First-principles data

hexagonal La3CoAl3Si2 (lanthanum cobalt aluminum silicide) (space group P-62m), (10-10) face, 12.2 Å thick; PBEsol; surface energy 1.16 J/m2
HfTa (space group Pm-3m); r2SCAN; volume 19.8 Å³/atom
orthorhombic KTl2Br3 (potassium thallium bromide) (space group Immm), (010) face, 6.5 Å thick; PBEsol; electron affinity 2.23 eV
orthorhombic intermetallic Mg8Ag2In (space group Imm2); PBEsol; lowest optical phonon at the zone centre (negative if imaginary) 28.21 cm⁻¹
tetragonal intermetallic MnFe3 (space group P4/mmm); LDA; net moment 1.72 μB/atom
CsLiCdTe2 (space group I-4m2), (100) surface, 4.6 Å film; r2SCAN; computed smallest direct gap 2.427 eV
cubic NaCaCoH6 (sodium calcium cobalt hydride) (space group F-43m), (110) face, 4.9 Å thick; PBEsol; ionization energy 4.51 eV
cubic Ag (311) (space group Fm-3m), 4.9 Å thick; SCC-DFTB (tight binding); surface energy 1.16 J/m2; vs measured: Ag (Fm-3m): mean surface energy = 1.13 J/m²
tetragonal intermetallic ZrAg4 (110) (space group I4/m), 4.6 Å thick; LDA; density of states within about 0.2 eV of the Fermi level 0.708 states/eV per atom
Sr2Pt4Ga3Sn (space group P-4m2), neutral Sn interstitial, 30-atom cell; PBEsol (remark: doubtful: a label or description may not fit the structure that was computed); density of states within about 0.4 eV of the Fermi level 0.441 states/eV per atom
tetragonal Co5Ga4Ge (cobalt gallium germanide) (space group P4/mmm), (101) face, 11.1 Å thick; r2SCAN (remark: doubtful); work function 4.25 eV
orthorhombic CsCuS (cesium copper sulfide) (space group Cmcm), (100) face, 10.5 Å thick; r2SCAN; computed smallest direct gap 1.198 eV
Ta2WMo (space group Fm-3m), V substituting for Mo, 1 in 8; r2SCAN; substitution energy 0.36 eV
tetragonal In2PbF4 (indium lead fluoride) (space group I4/mmm), sheet, N = 2 layers; rVV10; cleavage energy 0.46 J/m2
triclinic InAl3SbAs3 (space group P1); r2SCAN; mean electron mass 0.14 m_e
TiSn2TaS8, neutral S vacancy (next to 1 Sn and 2 Ta) in a sheet, 36-atom cell; rev-vdW-DF2; density of states within about 0.4 eV of the Fermi level 0.308 states/eV per atom
triclinic AuGaBrI3 (space group P1); r²SCAN+D3(BJ); energy of formation -0.66 eV/atom
YRu4P12 (space group Im-3), Sb substituting for P, 1 in 24; r2SCAN; substitution energy 1.35 eV
monoclinic intermetallic V4Co5RhPt2 (space group Cm); r2SCAN; energy of formation -0.18 eV/atom
monoclinic ordered MoSe0.5Te1.5 (space group C2/m), sheet, N = 2 layers; HSE12; ionization energy 5.54 eV
SrPt6Ga4 (space group P-6m2), Pb substituting for Ga (9-fold site), 1 in 12; HSE06; density of states within about 0.4 eV of the Fermi level 0.311 states/eV per atom
tetragonal intermetallic CrNi14Ga (space group P4/mmm), neutral Ga-on-Ni antisite defect (site 3 of 5), 32-atom supercell, elemental reference states; PBEsol; defect formation energy -1.18 eV
monoclinic Sr4P2ClBr (space group P2/m), neutral Li at an interstitial site, supercell of 32 atoms; r2SCAN (remark: doubtful); net spin moment of the cell 0.352 μB; largest spin moment on one atom 0.013 μB
Zr4AlN2 (space group Cmcm), Cl substituting for N, 1 in 8; BEEF-vdW; density of states within about 0.4 eV of the Fermi level 0.465 states/eV per atom